Calculated properties

Within r2SCAN+rVV10, the Se_N defect in h-BN (P6_3/mmc) is found to have a distance between Se and its nearest neighbor B in the +1 charge state of 1.92 Å, a Se dopant offset from the lattice site at q = +1 of 1.00 Å, a distance between Se and its nearest neighbor B in the 0 charge state of 1.95 Å, a Se dopant offset from the lattice site at q = 0 of 1.16 Å, a distance between Se and its nearest neighbor B in the -1 charge state of 2.02 Å and a Se dopant offset from the lattice site at q = -1 of 1.30 Å.